DFT results

formula & symmetry & case & method & remark & result \\
\hline
amorphous oxide of In and Zn in the atomic ratio 5:1 & - & In atom (bonded to 5 O at 2.02 to 2.31 Å), quenched, defect-free, sample ID 7 & LAK on r2SCAN geometries & such values missed their lab check, which had only other elements; a learned potential made the glass & ¹¹⁵In quadrupolar coupling constant C_Q -172 MHz \\
second transition state in the aqueous oxidation of the Si-H bond of Si(OSiH3)(SiH3)2-H (a cluster model of silicon's native oxide) by H2O2 with F⁻ & - & 3 further explicit waters, etchant at 1 mol/L, its parts already together, multistep oxidation; at this point: H-O forms, Si-H breaks, O-O breaks and H transfer & ωB97M-V/SMD//B3LYP-D4 & - & Wiberg bond index of the Si–H bond to the leaving group 0.52; intrinsic atomic orbital partial charge on the central silicon atom 0.85 e; q$_{IAO}$(leaving H) -0.17 e \\
dissociation equilibrium [Hg(C$_{2}$H$_{7}$NO)(H$_{2}$O)$_{3}$]²⁺ ⇄ H⁺ + [Hg(C$_{2}$H$_{7}$NO)(OH)]⁺ + 2 H$_{2}$O in aqueous medium & - & ligand, in any protonation state: ethanolamine & PBE0-D3(BJ)/SMD//B3LYP-D4 with 12 explicit outer waters & the same calculation in ωB97M-V/SMD missed its lab check; the method's mean absolute error on like measurements is 2.2 log units & acid dissociation constant (pKa) at 25 °C 0.7 \\
hafnium oxide (HfO$_{2}$) & Pca2$_{1}$ & N dopant on an O site, 3-coordinate O site, mean O–Hf bond length 2.10 Å, spin-only moments 1 μB (charge 0) and 0 μB (charge -1), charge -1 in a higher-lying local minimum & r2SCAN meta-GGA & this method missed its lab check & (0/-) level relative to the valence band maximum 1.59 eV; (0/-) level's depth below the conduction band minimum 3.35 eV \\
clean (100) surface of silicon with p(2×2) ordering of buckled dimers & - & Cl atom (in Cl2Nb; bonded to Nb; one of 2 alike) of reacted NbCl5 (split into Cl2Nb (on Si) and 3 × Cl (on Si)), at a coverage of 0.85/nm² & HSE06 ΔSCF on r2SCAN+rVV10 geometries & not checked against measurements; other products may be lower; less sure, as electrons probably drifted into a level that the hole pulls down & Cl 2p3/2 binding energy shift with respect to the mean Cl bonded to Nb in the free NbCl$_{5}$ molecule (5 atoms) -2.06 eV \\
CuAu-type In$_{0.5}$Ga$_{0.5}$As & - & Ag dopant on a Ga site, M$_{tot}$ = 1 μ_B at q = -1, M$_{tot}$ = 0 μ_B at q = -2 & HISS & this method missed its lab check & (-/2-) level relative to the valence band maximum 0.55 eV; (-/2-) level's depth below the conduction band minimum 0.40 eV \\
amorphous In-Ga oxide (In:Ga = 1:2) & - & O atom (bonded to 1 In and 2 Ga; 3.02 Å from the defect) at interstitial H (charge +1; as a hydroxyl; nearest metals Ga at 2.4 Å, In at 2.6 Å, In at 2.7 Å, In at 3.0 Å and Ga at 3.1 Å) & HSE06 on r2SCAN geometries & such values missed their lab check; a learned potential made the glass & C_Q(¹⁷O) 5.08 MHz \\
transition state of the gas-phase ligand exchange Cu(acac)2 + Al(C2H5)3 → Cu(C2H5)(acac) + Al(C2H5)2(acac) & - & doublet path, step 2 of 2; acac: acetylacetonate & ωB97X-D3(BJ) & - & scissile Cu–O bond distance 2.03 Å; Cu–O Mayer BO (bond cleaved in the reaction) 0.33; scissile Al–C bond distance 2.23 Å; Al–C Mayer BO (bond cleaved in the reaction) 0.50; Cu-C internuclear distance for the bond formed in going from reactants to products 2.08 Å; Cu-C MBO (bond formed on reaction) 0.71 \\
gas-phase dissociative electron attachment e⁻ + SeCl(OtBu) → Se(OtBu) + Cl⁻ & - & - & ωB97M-V//ωB97X-D3(BJ) & not checked against measurements & thermodynamic threshold energy at 0 K -0.96 eV \\
gaseous Mo(PMe3) & - & name: (trimethylphosphine)molybdenum & r2SCAN-D4//ωB97X-D3(BJ) & not checked against measurements & E(neutral) − E(anion) at the optimised anion geometry (weakly bound fragments) 0.44 eV \\
Co & Fm-3m & interstitial C-C pair, 108 atoms in the defect-free supercell & r2SCAN meta-GGA & not checked against measurements; r2SCAN overstates cobalt's moment; only an order of magnitude, with no vibrational entropy & log₁₀ K$_{eq}$ for the pairing reaction X + Y ⇌ XY at 100 °C (dilute limit, concentrations normalized per host atom) 3.0; log₁₀ K$_{eq}$ for the pairing reaction X + Y ⇌ XY at 400 °C (dilute limit, concentrations normalized per host atom) 2.2 \\
Ge-I & - & Ga-vacancy complex, at the measured lattice, charge 0, spin 1/2, about Cs symmetry, nucleus: Ga with 3 Ge at 2.42 to 2.43 Å, part of the defect, 3.98 Å from the atom with the most spin & HSE06 hybrid DFT & sensitive to the k-mesh; the isotropic part lacks core polarization & A$_{iso}$(⁶⁹Ga) 5.97 MHz; ⁶⁹Ga anisotropic hyperfine parameter b (A∥ = a + 2b) 0.86 MHz \\
α-Al$_{2}$O$_{3}$(0001), chlorinated, with terminal Cl and bridging OH coverages of 5.1 and 5.1 nm⁻² & - & reaction O-H* + Si2Cl6 → O-Si(SiCl3)Cl2* + HCl (first ligand exchange; SiCl3 = trichlorosilyl), in-plane supercell area of 1.37 nm² & r2SCAN+rVV10 & - & final-state Si–O bond length (new bond) 1.63 Å \\
wurtzite ZnO & P63mc & Ag on Zn's site next to S on O's site, charge 0, spin 1/2, about C3v symmetry, nucleus: Ag with 3 O at 2.19 to 2.21 Å and 1 S at 2.32 Å, part of the defect and with the most spin & HSE06 hybrid DFT & transition-metal guests' couplings missed their lab check; the orbital term is left out, and may be large & principal value of A(¹⁰⁷Ag) closest to zero 30.7 MHz; ¹⁰⁷Ag HFC tensor eigenvalue with the second-largest absolute value 118 MHz; ¹⁰⁷Ag HFC tensor eigenvalue with the largest absolute value 118 MHz; core-polarization contribution to the ¹⁰⁷Ag Fermi-contact hyperfine term 13.8 MHz \\
amorphous oxide of In and Zn in the atomic ratio 1:1 & - & O atom (bonded to 3 In; to 4 In without the defect; 2.71 Å from the defect) at an O vacancy (charge +2; the missing O was bonded to 4 In; nearest metals In at 2.3 Å, In at 2.5 Å, In at 2.7 Å, In at 2.8 Å and Zn at 3.1 Å) & LAK on r2SCAN geometries & such values missed their lab check; a learned potential made the glass; includes a lasting rearrangement of the glass & C_Q(¹⁷O) 4.65 MHz \\
amorphous oxide of In and Zn in the atomic ratio 1:2 & - & O atom (bonded to 1 In and 3 Zn; 2.68 Å from the defect) at an O vacancy holding one H (charge -1; as H on metal; the missing O was bonded to 2 In and 2 Zn; nearest metals Zn at 1.9 Å, In at 1.9 Å, Zn at 2.4 Å, In at 2.6 Å and Zn at 3.0 Å) & r2SCAN meta-GGA & not checked against measurements; a learned potential made the glass; it may ionize in a larger cell; metals trap two of the electrons, and in HSE06 such forms are almost never as stable as charge +1; without the cell's charged background, about 0.2 eV higher per unit of positive charge; with the core hole its sign may differ & O 1s binding energy shift in the initial-state approximation, relative to the O mean in the pristine film -0.06 eV; initial-state contribution to the O 1s binding energy shift, referenced to the same atom with no defect present -0.04 eV \\
hydroxylated (101) face of α-cristobalite SiO$_{2}$ with 4.9 OH nm⁻² present as single silanols & - & band of the Si-O stretch of O bonded to Mg and Si (the higher in wavenumber of 2 such; one mode per cell) at the reacting site before the step Mg-O-H* + Hf(NMe2)4 → Mg-O-Hf(NMe2)3* + HNMe2 (earlier: MgCp2 binds at O-H and loses Cp as CpH, then H2O replaces the grafted group's Cp with OH, releasing CpH), in-plane cell area of 1.6 nm² & r2SCAN+rVV10 & other bonds also changed, which the equation doesn't show & mean length of the bonds involved in the stretch 1.575 Å; Cartesian force constant of the bonded pair projected onto the bond axis 35.7 eV/Å² \\
Ga3AlP4 & P-43m & interstitial Ru, an ordered alloy & DD-RSH-CAM & a lower state may be missing; this method missed its lab check on levels & emission FWHM at room temperature for electron capture in charge state +1 0.27 eV \\
amorphous indium gallium zinc oxide with an atomic ratio of In:Ga:Zn = 1:2:1 & - & O atom (bonded to 3 Ga and 1 Zn; 3.58 Å from the defect) at interstitial H (charge +1; as a hydroxyl; nearest metals Ga at 2.3 Å, In at 2.6 Å, Ga at 2.8 Å, Ga at 2.8 Å and Ga at 2.9 Å) & r2SCAN meta-GGA & not checked against measurements; a learned potential made the glass; without the cell's charged background, about 0.2 eV higher per unit of positive charge; with the core hole its sign may differ & O 1s binding energy shift in the initial-state approximation, relative to the O mean in the pristine film 0.78 eV; initial-state contribution to the O 1s binding energy shift, referenced to the same atom with no defect present 0.21 eV \\
amorphous indium zinc oxide (2:1 In:Zn) with one O replaced by N & - & site: O, original bond lengths: O–Zn 1.94 and 2.03 Å, O–In 2.19 and 2.20 Å & r2SCAN meta-GGA & a learned potential made the glass; not checked against measurements, and a related check on crystals missed; one site in one model; in a larger cell the conduction band may take its electrons & (+/-) level relative to the valence band maximum 0.64 eV \\
ZrO$_{2}$ on Si(001) with an interfacial SiO$_{2}$ layer & - & O atom (bonded to 2 Si at 1.67 to 1.68 Å with an angle of 168°; 1.7 Å from the defect's centre; 2.5 Å into the amorphous SiO2 from the Si/SiO2 interface at the channel's upper face) at interstitial H (charge +1; 1.0 Å into the amorphous SiO2 from the Si/SiO2 interface at the channel's upper face) in a stack & HSE06 hybrid DFT & one small model of the interface & ground-state intrinsic atomic orbital (IAO) charge on the oxygen atom -0.91 e \\
bare Ni(111) substrate & - & ordered monolayer of the thiol C12H23F3S (R-SH → RS* + ½ H2, R = 12,12,12-trifluorododecyl), packing density 4.81 molecules/nm², 1 per supercell & rev-vdW-DF2 & not checked against measurements & average reaction energy per adsorbate (uncoated surface and gas as reference, negative = favourable) -2.63 eV; reaction energy per unit area relative to the uncoated surface and gas-phase molecules (negative = favorable) -12.6 eV/nm²; substrate work function before coating 5.38 eV \\
the gas-phase ligand exchange Rh(Me-amd)(CO)2 + GeH4 → RhH(CO)2 + GeH3N(C(CH3)(NCH3))(CH3) & - & Me-amd: N,N'-dimethylacetamidinate & transition-state theory with Eckart tunneling on PBE0-D3(BJ)//ωB97X-D3(BJ) & not checked against measurements & log10 k at 100 °C (high-pressure limit, k in cm³ molecule⁻¹ s⁻¹) -24.5; log10 k at 200 °C (high-pressure limit, k in cm³ molecule⁻¹ s⁻¹) -20.9; log10 k at 300 °C (high-pressure limit, k in cm³ molecule⁻¹ s⁻¹) -19.2; log10 k at 400 °C (high-pressure limit, k in cm³ molecule⁻¹ s⁻¹) -18.4 \\
reaction 2 WOCl4(g) + 3 SiH4(g) → W(s) + WO2Cl2(g) + 3 SiCl2(g) + 6 H2(g) & - & - & ωB97M-V with measured sublimation enthalpies & this method missed its lab check & ΔH(298 K) of reaction 0.01 eV \\
B1 MgO & - & Al dopant on a Mg site complexed with a Mg-site vacancy, charge state +1, spin S = 1, roughly C2v local symmetry & r2SCAN on HSE06 geometries & - & total aluminum spin population 0.00 electrons; total magnesium spin population -0.04 electrons; total oxygen spin population 2.04 electrons \\
the reaction MoF* → Mo* + F* on Si-terminated Mo3Si(110) precovered with 14.8 Si per nm² & - & 1.35 nm² cell & r2SCAN+rVV10//rev-vdW-DF2 & the same calculation in rev-vdW-DF2 missed its lab check on clean surfaces' barriers; the surface itself rearranges; the layer rearranges into a higher form than its reference, and a lower one may exist; an adsorbed state may be short-lived; the layer has a lower arrangement that the search missed; the barrier may be too high, as the path starts above the reactants' lowest state; the saddle has no imaginary mode on a rigid slab; a lower path, on which other bonds change too, may exist & reverse barrier referenced to the products adsorbed separately 0.63 eV \\
the reaction HCOOH* → COOH* + H* on Mo(321) precovered with 3.6 N(CH3)2 per nm² & - & 1.11 nm² cell & harmonic transition-state theory on optB88-vdW//rev-vdW-DF2 & the same calculation in rev-vdW-DF2 missed its lab check on clean surfaces' barriers & log10 of the rate constant of the forward reaction in s⁻¹ at 200 °C 11.5; log10 of the rate constant of the forward reaction in s⁻¹ at 300 °C 11.8; log10 of the rate constant of the forward reaction in s⁻¹ at 400 °C 12.1; log10(k$_{rev}$/s⁻¹) at 300 °C, per site at unit coverages 3.7 \\
reactant complex of the gas-phase protolysis Al(CH3CH(CH3)O)(CH3)(NH2) + NH3 → Al(CH3CH(CH3)O)(NH2)2 + CH4 & - & spin multiplicity 1 & ωB97X-D3(BJ) & - & entropy relative to the separated reactants at 298 K and 1 bar -131.9 J/(mol K); Hirshfeld fragment charge (first reactant) -0.31 e \\
Si4O5N2 on Si(001) & - & Si atom (bonded to 1 O at 1.64 Å and 3 Si at 2.36 to 2.48 Å; 2.5 Å from the defect's centre; 1.1 Å into the Si from the interface) at a regular Si-Si bond with added F (charge -1; 1.0 Å into the Si from the interface) in a stack & PBEsol ΔSCF on HSE06 geometries & atoms' shifts narrowly missed their lab check; one small model of the interface; atoms move off their sites; a bond of the stack has broken; the frozen core made Si's shifts 12% too large in test molecules & defect-induced shift in the Si 2p binding energy of the same atom -0.46 eV; Si 2p chemical shift due to initial-state effects, relative to the same atom in the defect-free system -0.45 eV; contribution of final-state screening to the silicon 2p XPS shift compared with the same atom without the defect -0.01 eV \\
the fifth transition state in the aqueous cleavage of the Si-O bond of SiF3-OSn(OH)3 (a cluster model of a silicate of Sn) by F⁻ & - & 3 further explicit waters, etchant at 1 mol/L, associative path; at this point: Si-O breaks & B3LYP-D4/C-PCM & - & length of the Si–O bond to the leaving group 2.896 Å; magnitude of the imaginary frequency ν‡ 68 1/cm \\
amorphous indium gallium zinc oxide with an atomic ratio of In:Ga:Zn = 3:2:1 & - & O atom (neighbours Ga at 1.88 Å (which has 4 O), In at 2.14 Å (6 O), In at 2.23 Å (5 O), Ga at 2.24 Å (5 O)), non-defective cell, melt-quench realization 2, spectrum broadened by 1 eV, photon energies calibrated using the experimental ZnO peak & r2SCAN with half a core hole & such values missed their lab check; a learned potential made the glass & oxygen K-edge photoabsorption onset (defined by σ reaching 0.25 Mb) 532.36 eV; O K-edge XAS centroid (528–548 eV) 539.09 eV; O K-edge XAS peak position (1st of 3 peaks) 534.1 eV; photon energy of O K-edge absorption peak 2 of 3 539.5 eV; O K-edge XANES peak position (peak 3 of 3) 545.8 eV \\
w-AlN & - & Ca dopant on an Al site complexed with an interstitial H atom, charge -1, spin 1/2, about Cs symmetry, nucleus: Al with 4 N at 1.85 to 1.94 Å and 1 H at 2.00 Å, 2.0 Å from the atom with the most spin, mean of 2 alike & r2SCAN on HSE06 geometries & this charge is never the stable one; the isotropic part lacks core polarization & ²⁷Al isotropic hyperfine coupling constant -7.27 MHz; b(²⁷Al) = (A$_{∥}$ − A$_{iso}$)/2 0.80 MHz \\